Cu (space group Fm-3m), randomly distributed Mo_Cu substitutional defects, 2.9 per 100 host sites, ferromagnetic initial configuration | GGA-PBEsol (remark: relaxed without spin) | density of states at the Fermi level: 0.36 states/(eV atom)
orthorhombic Hf0.5Zr0.5O2(100) on amorphous Al2O3, O atom (bonded to 3 Al at 1.77 to 1.85 Å; 2.7 Å from the defect's centre; 2.4 Å into the amorphous Al2O3 from the interface) at an O vacancy (charge -1; spin moment 1 μB; at the interface) in a stack | PBEsol ΔSCF on HSE06 geometries (remark: atoms' shifts narrowly missed their lab check; one small model of the interface; the alloy is an ordered stand-in) | O 1s initial-state shift referenced to the same atom without the defect: -0.07 eV | final-state (screening) contribution to the O 1s binding energy shift relative to the same atom in the defect-free structure: -0.29 eV
SiC (space group F-43m), Sn_Si at the Si core of the Lomer edge dislocation, Burgers vector 1/2⟨110⟩, line along ⟨110⟩, glide plane (001), core structure: 5/7 ring, one defect per 12.3 Å of line | HSE06 on r²SCAN geometries (remark: the same calculation in r2SCAN missed its lab check in Si; the crystal between the cell's cores is strongly sheared) | defect–dislocation interaction energy at defect charge q = 0, with attraction counted as positive: 1.43 eV
amorphous silicon oxycarbide with 9% C and no H (modelled as Si42C10O64), reaction Si-C + CH3OH → Si-OCH3 + H-C of one molecule with one Si-C bond, at one 1.92 Å bond picked as typical, with the attacked Si bonded to 2 O and 2 C, and the leaving C to 4 Si at angles of 100°, 110° and 113° to the bond | transition-state theory on r²SCAN+rVV10 (remark: not checked against measurements; the glass is a bond-switching model; no tunnelling or back reaction) | log10 prefactor (s⁻¹, incl. ZPE term, 900 °C): 11.5
TiB2 (space group P6/mmm), added Si atom, having taken the site of one B, which it pushed off | r²SCAN | Si Bader charge: 1.53 e | Si site moment, m(Si): 0 Bohr magnetons | relaxation volume ΔV$_{rel}$: 18.2 Å^3 | closest Si-B contact: 1.90 Å | closest Si-Ti contact: 2.42 Å
MoS$_2$, recoil event initiated on the sulfur sublattice, 2H, bonded to 3 Mo, 150 atoms at 0 K, r2SCAN+rVV10 lattice, kick [0.7 0.3 -1 0.48], 31° off bond, 0.8 Å impact parameter with the S atom 4.4 Å ahead | r²SCAN molecular dynamics (remark: not checked against measurements; from the kinematics of one head-on collision with a free atom) | kinematic threshold energy E$_{th}$ of incident Xe ions for any lasting lattice damage: 77.8 eV | minimum incident electron energy to transfer the threshold displacement energy (any surviving defect): 486 keV
single Sn adatom on Cl-terminated Si(111) (one Cl per surface Si atom) | r²SCAN+rVV10 (remark: this method missed its lab check on metal adatoms; one such structure, met by chance) | adsorption energy relative to the gas-phase atom after incorporation into or restructuring of the surface: -1.248 eV
monoclinic ZrO$_2$, fluorine-for-oxygen substitution, O site with Zr coordination number 3 and average bond distance 2.09 Å, supercell moment 0 μB for charge +1, 1 μB for charge 0 | DD-r²SCAN + one-dimensional multiphonon theory with HSE06 coupling (remark: from an extrapolated curve; near or past the s-wave limit, so it only shows fast capture; such values missed their lab check badly, and real capture can be far faster) | electron capture cross section by direct multiphonon emission at 300 K for the defect in charge state +1: 1.2e-12 cm²
TaB2 (space group P6/mmm), Pt migration by the vacancy mechanism, on Ta's site, paired with a vacancy of Ta | optB86b-vdW on r²SCAN geometries (remark: not checked against measurements; activation energies built on it missed their lab check) | in-plane migration barrier, (001) plane: 5.00 eV | upper limit on the migration energy for diffusion in all three dimensions: 7.51 eV | maximum saddle-point energy of the dopant-moving jumps, with the lowest dopant–vacancy pair as zero: 5.00 eV
non-crystalline Hf$_2$Si$_2$O$_5$N$_2$, reaction Hf-N + HCl → Hf-Cl + H-N of one molecule with one Hf-N bond, at one 2.06 Å bond picked for a low product, with the attacked Hf bonded to 5 O and 1 N, and the leaving N to 1 Si and 2 Hf at angles of 100° and 120° to the bond, in the product | r²SCAN+rVV10 (remark: a learned potential made the glass; other bonds change too; the molecule falls apart with no barrier; the attacked bond doesn't fully break) | Bader charge on the attacked Hf atom: 2.62 e | Bader effective charge of the departing N atom: -1.80 e | partial charge (Bader) on the molecule's Cl: -0.70 e | QTAIM charge of the transferred H atom: 0.39 e
Hf$_{0.5}$Zr$_{0.5}$O$_2$:Al,V (9.38 and 9.38 cat%, respectively) in the monoclinic P21/c phase, zero pressure, one Hf$_{13}$Zr$_{13}$Al$_3$V$_3$O$_{64}$ SQS | r²SCAN+rVV10 (remark: not checked against measurements) | shortest edge length of the pseudo-cubic unit cell: 5.061 Å | median of the three pseudocubic lattice parameters: 5.074 Å | longest pseudocubic lattice constant: 5.340 Å
amorphous multicomponent oxide with In, Ga and Zn cations in a mole ratio of 1:2:1, O atom (neighbours In at 2.11 Å (which has 5 O), Zn at 2.13 Å (5 O), In at 2.16 Å (5 O), In at 2.23 Å (6 O); 3.18 Å from the defect) at an O vacancy holding one H (charge 0; as H on metal; the missing O was bonded to 1 In, 2 Ga and 1 Zn; nearest metals Ga at 1.8 Å, In at 1.9 Å, Zn at 2.6 Å, Ga at 2.6 Å and In at 3.6 Å) | LAK on r²SCAN geometries (remark: not checked against measurements; a learned potential made the glass; this form is never the stable one in HSE06) | ¹⁷O Fermi contact term: -28.4 MHz | ¹⁷O hyperfine coupling A$_{xx}$ (smallest-magnitude principal value): -18.6 MHz | ¹⁷O HFC tensor principal value of intermediate magnitude: -18.8 MHz | principal ¹⁷O HFCC (largest in magnitude): -47.8 MHz
non-crystalline SnO$_2$, reaction Sn-O + H2 → Sn-H + H-O of one molecule with one Sn-O bond, for cleavage of one 2.05 Å bond selected for a low transition-state energy, where the attacked Sn has 5 O neighbors and the departing O has 3 Sn neighbors, with angles of 102° and 131° to the bond at that O | PBE0-D3(BJ) on r²SCAN+rVV10 geometries (remark: a learned potential made the glass; reducing the cations instead may be far more favourable; the attacked bond doesn't fully break) | computed zone-center band gap of the reacted supercell: 3.12 eV
hydroxylated monoclinic HfO$_2$ (-111) facet with 2.3 terminal OH and 2.3 μ-OH groups per nm², surface Hf atom (bonded to 6 O, and to N of the adsorbate; 1.8 Å below the adsorbate-free surface's top heavy atom) beside the adsorbed product of the step O-Zr(C5H5)(NMe2)2* + H2O → O-Zr(C5H5)(NMe2)(OH)* + HNMe2 (earlier: ZrCp(NMe2)3 binds at O-H and loses NMe2 as HNMe2), adsorbate coverage of 0.76 per nm² | r²SCAN on r²SCAN+rVV10 geometries (remark: the product may have lower forms) | Bader charge on Hf in the ground state: 2.64 e | q$_{Bader}$(Hf) with the core hole (hole charge included): 2.76 e
bare amorphous InGaZnO4, one impact of a neutral 25 eV H atom, incident along the normal, on a line that passes 0.86 Å from O 2.0 Å below the top and 1.02 Å from Zn 2.0 Å below the top, slab at 0 K, at the moment of the greatest force on the projectile | r²SCAN molecular dynamics (remark: the slab is thin for this impact; one trajectory, not a mean; a learned potential made the glass) | depth of the impinging particle referenced to the topmost atom of the host (positive downwards): 1.65 Å
zinc-blende SiGe (space group F-43m), vacant silicon site paired with a gallium-for-silicon substitution, an ordered alloy, charge 0, spin 1/2, about C1 symmetry, nucleus: Si with 4 Ge at 2.39 to 2.43 Å, 5.95 Å from the atom with the most spin | HSE (remark: the isotropic part lacks core polarization) | ²⁹Si isotropic hyperfine coupling constant: -25.2 MHz | anisotropic part b of the silicon-29 hyperfine interaction (where A∥ = a + 2b): -5.10 MHz